Calculated properties

According to r²SCAN+rVV10 shifted to the HSE06 gap, NbP2S6 [No. 1] has a n (λ = 589 nm, E at 43° to c) of 2.61, a refractive index at 589 nm for light polarized at 33° to b of 2.96 and a 589 nm refractive index along an indicatrix axis inclined at 17° to a of 3.03. At the r²SCAN+rVV10 shifted to the HSE06 gap level, Mn9Te8 [No. 1] shows a 589 nm refractive index along an indicatrix axis inclined at 41° to a of 3.40, a n (λ = 589 nm, E at 4° to c) of 3.56 and a refractive index at 589 nm for light polarized at 38° to b of 3.64. According to r²SCAN+rVV10 shifted to the HSE06 gap, Br2H2SZn [No. 36] has a refractive index at 589 nm for light polarized along a of 1.94, a real part of the refractive index for E ∥ b at 589 nm of 1.98 and a refractive index along the c axis at 589 nm of 1.87. According to r²SCAN+rVV10 shifted to the HSE06 gap, LiPbSb [No. 129] has a n⊥c (λ = 589 nm) of 2.73 and a refractive index along the c axis at 589 nm of 7.27. At the r²SCAN+rVV10 shifted to the HSE06 gap level, C13H11Br2NO [No. 2] shows a 589 nm refractive index along an indicatrix axis inclined at 10° to a of 1.65, a refractive index at 589 nm for light polarized at 26° to b of 2.11 and a refractive index approximately perpendicular to (001) at a wavelength of 589 nm of 2.63. According to r²SCAN shifted to the HSE06 gap, MgMnN2 [No. 166] has a n⊥c (λ = 589 nm) of 4.15 and a refractive index along the c axis at 589 nm of 3.08. At the r²SCAN shifted to the HSE06 gap level, Bi3O12SbW2 [No. 1] shows a refractive index at 589 nm for light polarized at 15° to b of 2.39, a 589 nm refractive index along an indicatrix axis inclined at 20° to a of 2.44 and a n (λ = 589 nm, E at 20° to c) of 2.47. At the r²SCAN+rVV10 shifted to the HSE06 gap level, CdORaTe [No. 186] shows a n⊥c (λ = 589 nm) of 2.60 and a refractive index along the c axis at 589 nm of 2.35. According to r²SCAN shifted to the HSE06 gap, AmB4Ga3O12 [No. 5] has a 589 nm refractive index along an indicatrix axis inclined at 57° to a of 1.73, a principal refractive index at 589 nm approximately along b* of 1.79 and a n (λ = 589 nm, E at 33° to c) of 1.79. According to r²SCAN+U shifted to the HSE06 gap, MnO6SnY2 [No. 146] has a n⊥c (λ = 589 nm) of 2.01 and a refractive index along the c axis at 589 nm of 1.96. At the r²SCAN+rVV10 shifted to the HSE06 gap level, Bi2PbSe2Te2 [No. 166] shows a n⊥c (λ = 589 nm) of 6.69 and a refractive index along the c axis at 589 nm of 5.62. At the r²SCAN+rVV10 shifted to the HSE06 gap level, C14H10Hg2S2 [No. 2] shows a 589 nm refractive index along an indicatrix axis inclined at 30° to a of 1.74, a n (λ = 589 nm, E at 31° to c) of 2.04 and a refractive index at 589 nm for light polarized at 54° to b of 3.38. According to r²SCAN shifted to the HSE06 gap, BCdHO3 [No. 14] has a 589 nm refractive index along an indicatrix axis inclined at 33° to a of 1.69, a n (λ = 589 nm, E at 54° to c) of 1.77 and a real part of the refractive index for E ∥ b at 589 nm of 1.78. At the r²SCAN shifted to the HSE06 gap level, BiEuO6Ra2 [No. 148] shows a n⊥c (λ = 589 nm) of 2.02 and a refractive index along the c axis at 589 nm of 2.03. According to r²SCAN+rVV10 shifted to the HSE06 gap, LaSe6Tl3Tm2 [No. 12] has a refractive index at 589 nm for light polarized along a of 2.95, a real part of the refractive index for E ∥ b at 589 nm of 2.95 and an index of refraction at 589 nm for light polarized perpendicular to the ab-plane of 3.07. At the r²SCAN shifted to the HSE06 gap level, Ba2BeO3 [No. 64] shows a refractive index at 589 nm for light polarized along a of 1.94, a real part of the refractive index for E ∥ b at 589 nm of 1.97 and a refractive index along the c axis at 589 nm of 1.97. At the r²SCAN+U shifted to the HSE06 gap level, FeTiO3 [Cmcm] shows a refractive index at 589 nm for light polarized along a of 1.96, a real part of the refractive index for E ∥ b at 589 nm of 2.08 and a refractive index along the c axis at 589 nm of 1.97. Measurements on FeTiO3 (ilmenite, R-3) find a refractive index of 2.7 (at 589 nm, in the basal plane). According to r²SCAN+rVV10 shifted to the HSE06 gap, Cl6Ga2Hf [No. 162] has a n⊥c (λ = 589 nm) of 2.15 and a refractive index along the c axis at 589 nm of 1.92. According to r²SCAN shifted to the HSE06 gap, Ag4F6Mg [No. 128] has a n⊥c (λ = 589 nm) of 1.77 and a refractive index along the c axis at 589 nm of 1.74. According to r²SCAN+rVV10 shifted to the HSE06 gap, SrYCuTe2S [Cmcm] has a refractive index at 589 nm for light polarized along a of 3.25, a real part of the refractive index for E ∥ b at 589 nm of 3.31 and a refractive index along the c axis at 589 nm of 3.06. According to r²SCAN+rVV10 shifted to the HSE06 gap, NaRb2S4V [No. 70] has a refractive index at 589 nm for light polarized along a of 2.22, a real part of the refractive index for E ∥ b at 589 nm of 2.23 and a refractive index along the c axis at 589 nm of 2.20. At the r²SCAN shifted to the HSE06 gap with spin–orbit coupling level, Sr2ZnBiSb [Cmc21] shows a refractive index at 589 nm for light polarized along a of 4.40, a real part of the refractive index for E ∥ b at 589 nm of 4.18 and a refractive index along the c axis at 589 nm of 4.11. At the r²SCAN+rVV10 shifted to the HSE06 gap level, C7H9NO2S [P1] shows a principal refractive index at 589 nm approximately along b* of 1.68, a 589 nm refractive index along an indicatrix axis inclined at 6° to a of 1.74 and a n (λ = 589 nm, E at 8° to c) of 1.89. According to r²SCAN shifted to the HSE06 gap, Ca4CeN4 [No. 12] has an index of refraction at 589 nm for light polarized perpendicular to the ab-plane of 2.70, a refractive index at 589 nm for light polarized along a of 2.94 and a real part of the refractive index for E ∥ b at 589 nm of 2.95.